DFT results

| Formula | System | Theory | Remark | Result |
|---|---|---|---|---|
| (000-1) face of 4H-SiC with one hydrogen atom bonded to every surface carbon atom | etch step H(g) → H (on the site's own C), with the surface's Si-C (the named bond) parted, which frees CH4 (the first reaction of H• near the C-Si back bond of (*Si)CH3; once the site has reacted with 2 H2), 0.98 nm² supercell | r2SCAN+rVV10 | on the hexagonally stacked one of this polytype's two terraces | C-H distance at the transition state (a bond that the reaction forms) 1.73 Å; lower bound on the transition state's imaginary frequency 937 cm-1 |
| (001)-oriented silicon with an otherwise bare 2×1 surface and rebonded SB step edges | reaction CH3* + H* → CH4(g) (recombinative desorption) at the two atoms of the upper terrace's last dimer (Si-CH3 and Si-H), surface cell area 4.73 nm² | r2SCAN+rVV10 | the steps were kept buckled, though a level form with spins is lower in some methods | C-H distance at the transition state (a bond that the reaction forms) 1.37 Å; Si-C distance at the transition state (a bond that the reaction breaks) 2.14 Å; Si-H distance at the transition state (a bond that the reaction breaks) 2.02 Å; lower bound on the transition state's imaginary frequency 1208 cm-1 |